Computed values

In-Ga-O in the amorphous phase (In:Ga at. ratio 3:1), O atom (bonded to 3 In; 3.54 Å from the defect) at interstitial H (charge -1; as H on metal; nearest metals In at 2.0 Å, In at 2.1 Å, In at 2.1 Å, In at 2.4 Å and In at 4.0 Å) by r2SCAN meta-GGA (remark: such values missed their lab check; a learned potential made the glass; usually not the lowest form at this charge) → ¹⁷O C_Q 4.36 MHz, electric-field-gradient (EFG) asymmetry η 0.06